According to DFT-LDA, BN (No. 187) has a formation energy of -1.57 eV per atom. Experimentally, BN (hexagonal, P63/mmc) has a formation enthalpy of -254.4 kJ/mol (298 K). At the GGA-PBEsol level, CoNiRu (No. 11) shows a formation energy of 0.14 eV per atom. According to r²SCAN+D3(BJ), MgZnO2 (C2/m) has a formation energy of -2.30 eV per atom. At the GGA-PBEsol level, MgBeO2 (P3m1) shows a formation energy of -2.59 eV per atom. According to GGA-PBEsol, PbSe2Ta (No. 187) has a formation energy of -0.69 eV per atom. According to MACE-MPA-0 (machine-learned potential), BaHfO6SrTi (No. 82) has a formation energy of -3.38 eV per atom. According to GGA-PBEsol, NiPt3Si4 (No. 11) has a formation energy of -0.69 eV per atom. At the MACE-MPA-0 (machine-learned potential) level, Ge2Sb2Te5 (Cm) shows a formation energy of -0.10 eV per atom. Measurements on Ge2Sb2Te5 (layered tetradymite-like, P-3m1) find a formation enthalpy of -0.1107 eV/atom (298 K, silver-saturated, extrapolated from 455-505 K, EMF of galvanic cells). At the GGA-PBEsol level, WP2 (C2/m) shows a formation energy of -0.48 eV per atom. According to optB88-vdW, In4SnPb3 (I-42m) (remark: doubtful: it includes the strain energy of another functional's geometry) has a formation energy of 0.09 eV per atom. According to r²SCAN+rVV10, PtRu (No. 187) (remark: doubtful: it includes the strain energy of another functional's geometry) has a formation energy of 0.14 eV per atom. According to r²SCAN+rVV10, Ge4SSe2Te (No. 6) has a formation energy of -0.17 eV per atom.